Calculated properties

At the DD-r2SCAN level, the complex formed by Ge on the Zr site and Cl on the O site (GeZr–ClO) in monoclinic zirconium oxide in P2_1/c (lowest formation energy configuration for each q) (remark: not checked against measurements) shows a lowest principal value of the elastic dipole (positive if it expands the crystal) (charge +1, Fermi level at the valence band top) of -4.1 eV, a middle principal value of the elastic dipole (positive if it expands the crystal) (charge +1, Fermi level at the valence band top) of 5.8 eV and a highest principal value of the elastic dipole (positive if it expands the crystal) (charge +1, Fermi level at the valence band top) of 18.9 eV. At the DFT (r2SCAN) level, B on Al's site next to Sc on Al's site in wurtzite AlN in P63mc (in its lowest form at each charge) (remark: not checked against measurements) shows a lowest principal value of the elastic dipole (positive if it expands the crystal) (charge -1, Fermi level at the valence band top) of -11.6 eV, a middle principal value of the elastic dipole (positive if it expands the crystal) (charge -1, Fermi level at the valence band top) of 2.2 eV and a highest principal value of the elastic dipole (positive if it expands the crystal) (charge -1, Fermi level at the valence band top) of 6.5 eV. At the DFT (r2SCAN) level, the complex formed by Ge on the Y site and Al on the Y site (GeY–AlY) in cubic yttrium(III) oxide in Ia-3 (lowest formation energy configuration for each q) (remark: not checked against measurements) shows a lowest principal value of the elastic dipole (positive if it expands the crystal) (charge +1, Fermi level at the valence band top) of -28.6 eV, a middle principal value of the elastic dipole (positive if it expands the crystal) (charge +1, Fermi level at the valence band top) of -23.5 eV and a highest principal value of the elastic dipole (positive if it expands the crystal) (charge +1, Fermi level at the valence band top) of -13.8 eV. At the DD-r2SCAN level, the complex formed by interstitial H and Y on the Hf site (H_i–Y_Hf) in orthorhombic HfO2 (hafnium dioxide) in Pca2_1 (lowest formation energy configuration for each q) (remark: the supercell may bias an open shell's anisotropy; not checked against measurements) shows a lowest principal value of the elastic dipole (positive if it expands the crystal) (charge +1, Fermi level at the valence band top) of 10.0 eV, a middle principal value of the elastic dipole (positive if it expands the crystal) (charge +1, Fermi level at the valence band top) of 13.6 eV and a highest principal value of the elastic dipole (positive if it expands the crystal) (charge +1, Fermi level at the valence band top) of 15.1 eV. According to DFT (r2SCAN), the complex formed by interstitial H and a vacancy on the Te sublattice (H_i–V_Te) in ZnTe (zinc telluride) (lowest formation energy configuration for each q) (remark: not checked against measurements) has a lowest principal value of the elastic dipole (positive if it expands the crystal) (charge +1, Fermi level at the valence band top) of -5.5 eV, a middle principal value of the elastic dipole (positive if it expands the crystal) (charge +1, Fermi level at the valence band top) of 2.3 eV and a highest principal value of the elastic dipole (positive if it expands the crystal) (charge +1, Fermi level at the valence band top) of 2.9 eV. According to DD-r2SCAN, the complex formed by N on the O site and Mo on the In site (NO–MoIn) in bixbyite indium sesquioxide (lowest formation energy configuration for each q) (remark: the supercell may bias an open shell's anisotropy; not checked against measurements) has a lowest principal value of the elastic dipole (positive if it expands the crystal) (charge +1, Fermi level at the valence band top) of -5.2 eV, a middle principal value of the elastic dipole (positive if it expands the crystal) (charge +1, Fermi level at the valence band top) of -3.7 eV and a highest principal value of the elastic dipole (positive if it expands the crystal) (charge +1, Fermi level at the valence band top) of -2.6 eV. According to DD-r2SCAN, Te on the O site (TeO) in ZnO (zinc(II) oxide) (lowest formation energy configuration for each q) (remark: not checked against measurements) has a lowest principal value of the elastic dipole (positive if it expands the crystal) (charge 0) of 20.7 eV, a middle principal value of the elastic dipole (positive if it expands the crystal) (charge 0) of 20.8 eV and a highest principal value of the elastic dipole (positive if it expands the crystal) (charge 0) of 20.8 eV. At the hybrid DFT (HSE06) level, the complex formed by interstitial H and Al on the Si site (H_i–Al_Si) in zircon-type ZrSiO4 (lowest formation energy configuration for each q) (remark: the pair may not be bound; not checked against measurements) shows a lowest principal value of the elastic dipole (positive if it expands the crystal) (charge -2, Fermi level at the valence band top) of 6.7 eV, a middle principal value of the elastic dipole (positive if it expands the crystal) (charge -2, Fermi level at the valence band top) of 10.5 eV and a highest principal value of the elastic dipole (positive if it expands the crystal) (charge -2, Fermi level at the valence band top) of 26.8 eV. According to hybrid DFT (HSE06), Al on Zn's site next to Al on Zn's site in zinc-blende ZnS in F-43m (in its lowest form at each charge) (remark: the pair may not be bound; not checked against measurements) has a lowest principal value of the elastic dipole (positive if it expands the crystal) (charge +2, Fermi level at the valence band top) of 2.7 eV, a middle principal value of the elastic dipole (positive if it expands the crystal) (charge +2, Fermi level at the valence band top) of 2.9 eV and a highest principal value of the elastic dipole (positive if it expands the crystal) (charge +2, Fermi level at the valence band top) of 3.0 eV. According to DD-r2SCAN, Fe on Ga's site next to interstitial Li in wurtzite GaN in P63mc (in its lowest form at each charge) (remark: not checked against measurements) has a lowest principal value of the elastic dipole (positive if it expands the crystal) (charge 0) of 8.2 eV, a middle principal value of the elastic dipole (positive if it expands the crystal) (charge 0) of 9.6 eV and a highest principal value of the elastic dipole (positive if it expands the crystal) (charge 0) of 10.3 eV. According to HSEsol, the complex formed by Zn on the Sn site and Nb on the Sn site (ZnSn–NbSn) in rutile stannic oxide (lowest formation energy configuration for each q) (remark: the supercell may bias an open shell's anisotropy; not checked against measurements) has a lowest principal value of the elastic dipole (positive if it expands the crystal) (charge 0) of -6.1 eV, a middle principal value of the elastic dipole (positive if it expands the crystal) (charge 0) of -3.5 eV and a highest principal value of the elastic dipole (positive if it expands the crystal) (charge 0) of 7.5 eV. At the DFT (r2SCAN) level, interstitial In (In_i) in zircon-type hafnium orthosilicate (in the lowest-energy configuration along its migration path) (remark: a rival form or path lies close; not checked against measurements) shows a lowest principal value of the elastic dipole (positive if it expands the crystal) (charge +1, Fermi level at the valence band top) of 14.7 eV, a middle principal value of the elastic dipole (positive if it expands the crystal) (charge +1, Fermi level at the valence band top) of 22.6 eV and a highest principal value of the elastic dipole (positive if it expands the crystal) (charge +1, Fermi level at the valence band top) of 39.8 eV. At the RPBE level, S on Ni's site in Ni in Fm-3m (remark: this method missed its lab check) shows a lowest principal value of the elastic dipole (positive if it expands the crystal) of 2.2 eV, a middle principal value of the elastic dipole (positive if it expands the crystal) of 2.2 eV and a highest principal value of the elastic dipole (positive if it expands the crystal) of 3.4 eV. At the DD-r2SCAN level, F on C's site next to Sc on Si's site in 4H-SiC in P63mc (in its lowest form at each charge) (remark: not checked against measurements) shows a lowest principal value of the elastic dipole (positive if it expands the crystal) (charge +1, Fermi level at the valence band top) of 10.6 eV, a middle principal value of the elastic dipole (positive if it expands the crystal) (charge +1, Fermi level at the valence band top) of 15.2 eV and a highest principal value of the elastic dipole (positive if it expands the crystal) (charge +1, Fermi level at the valence band top) of 23.3 eV. At the hybrid DFT (HSE06) level, the complex formed by a vacancy on the Al sublattice and C on the Al site (VAl–CAl) in sapphire (aluminium oxide) (lowest formation energy configuration for each q) (remark: the supercell may bias an open shell's anisotropy; not checked against measurements) shows a lowest principal value of the elastic dipole (positive if it expands the crystal) (charge -1, Fermi level at the valence band top) of 3.9 eV, a middle principal value of the elastic dipole (positive if it expands the crystal) (charge -1, Fermi level at the valence band top) of 8.9 eV and a highest principal value of the elastic dipole (positive if it expands the crystal) (charge -1, Fermi level at the valence band top) of 14.7 eV. According to DD-r2SCAN, the complex formed by a vacancy on the O sublattice and Sr on the Hf site (VO–SrHf) in ordered Hf0.5Zr0.5O2 in Pc (ordered alloy, ground-state structure in each charge state) (remark: the supercell may bias an open shell's anisotropy; not checked against measurements) has a lowest principal value of the elastic dipole (positive if it expands the crystal) (charge -1, Fermi level at the valence band top) of 10.4 eV, a middle principal value of the elastic dipole (positive if it expands the crystal) (charge -1, Fermi level at the valence band top) of 14.3 eV and a highest principal value of the elastic dipole (positive if it expands the crystal) (charge -1, Fermi level at the valence band top) of 16.8 eV. At the DD-r2SCAN level, the complex formed by substitutional Sn and substitutional N (SnGe–NGe) in Ge (germanium) (lowest formation energy configuration for each q) shows a lowest principal value of the elastic dipole (positive if it expands the crystal) (charge 0) of -5.8 eV, a middle principal value of the elastic dipole (positive if it expands the crystal) (charge 0) of -5.2 eV and a highest principal value of the elastic dipole (positive if it expands the crystal) (charge 0) of -5.2 eV. At the DFT (r2SCAN) level, the complex formed by C on the Si site and C on the O site (CSi–CO) in alpha-quartz silicon dioxide in P3_221 (lowest formation energy configuration for each q) (remark: not checked against measurements) shows a lowest principal value of the elastic dipole (positive if it expands the crystal) (charge +2, Fermi level at the valence band top) of -16.7 eV, a middle principal value of the elastic dipole (positive if it expands the crystal) (charge +2, Fermi level at the valence band top) of -4.9 eV and a highest principal value of the elastic dipole (positive if it expands the crystal) (charge +2, Fermi level at the valence band top) of 6.8 eV. According to DFT (r2SCAN), interstitial Ar (Ar_i) in cubic Cu2O (dicopper oxide) in Pn-3m (in the lowest-energy configuration along its migration path) (remark: depends on the cell's size; not checked against measurements) has a lowest principal value of the elastic dipole (positive if it expands the crystal) (charge 0) of 15.6 eV, a middle principal value of the elastic dipole (positive if it expands the crystal) (charge 0) of 16.8 eV and a highest principal value of the elastic dipole (positive if it expands the crystal) (charge 0) of 18.3 eV. At the DD-r2SCAN level, Pt on the Ga site (PtGa) in GaAs (gallium(III) arsenide) (lowest formation energy configuration for each q) (remark: the spin is unsure) shows a lowest principal value of the elastic dipole (positive if it expands the crystal) (charge -1, Fermi level at the valence band top) of -2.9 eV, a middle principal value of the elastic dipole (positive if it expands the crystal) (charge -1, Fermi level at the valence band top) of -2.2 eV and a highest principal value of the elastic dipole (positive if it expands the crystal) (charge -1, Fermi level at the valence band top) of 4.9 eV. At the DFT (r2SCAN) level, interstitial Br (Br_i) in cubic BN (boron nitride) in F-43m (in the lowest-energy configuration along its migration path) (remark: not checked against measurements) shows a lowest principal value of the elastic dipole (positive if it expands the crystal) (charge +1, Fermi level at the valence band top) of 44.8 eV, a middle principal value of the elastic dipole (positive if it expands the crystal) (charge +1, Fermi level at the valence band top) of 48.7 eV and a highest principal value of the elastic dipole (positive if it expands the crystal) (charge +1, Fermi level at the valence band top) of 80.9 eV. At the hybrid DFT (HSE06) level, interstitial In (In_i) in rhombohedral lanthanum aluminum oxide in R-3c (in the lowest-energy configuration along its migration path) (remark: rough, as the host's stress is far from linear; depends on the cell's size; a rival form or path lies close; not checked against measurements) shows a lowest principal value of the elastic dipole (positive if it expands the crystal) (charge +1, Fermi level at the valence band top) of 32.1 eV, a middle principal value of the elastic dipole (positive if it expands the crystal) (charge +1, Fermi level at the valence band top) of 34.9 eV and a highest principal value of the elastic dipole (positive if it expands the crystal) (charge +1, Fermi level at the valence band top) of 52.5 eV. At the DD-r2SCAN level, F on the Te site (FTe) in CdTe (cadmium telluride) (lowest formation energy configuration for each q) (remark: not checked against measurements) shows a lowest principal value of the elastic dipole (positive if it expands the crystal) (charge -1, Fermi level at the valence band top) of -11.8 eV, a middle principal value of the elastic dipole (positive if it expands the crystal) (charge -1, Fermi level at the valence band top) of -10.0 eV and a highest principal value of the elastic dipole (positive if it expands the crystal) (charge -1, Fermi level at the valence band top) of -6.7 eV. At the DFT (r2SCAN) level, the complex formed by Zr on the La site and Hf on the La site (ZrLa–HfLa) in hexagonal lanthanum(III) oxide in P-3m1 (lowest formation energy configuration for each q) (remark: not checked against measurements) shows a lowest principal value of the elastic dipole (positive if it expands the crystal) (charge +2, Fermi level at the valence band top) of -19.8 eV, a middle principal value of the elastic dipole (positive if it expands the crystal) (charge +2, Fermi level at the valence band top) of -13.4 eV and a highest principal value of the elastic dipole (positive if it expands the crystal) (charge +2, Fermi level at the valence band top) of -0.7 eV.